the gas-phase oxidative addition RhCl(PF3) + SiH2Cl2 → RhH(SiHCl2)Cl(PF3) by PBE0-D3(BJ)//ωB97X-D3(BJ) (remark: the same calculation in ωB97M-V missed its lab check on transition metals' reaction enthalpies) -> ΔH_rxn at 298 K -193.5 kJ mol⁻¹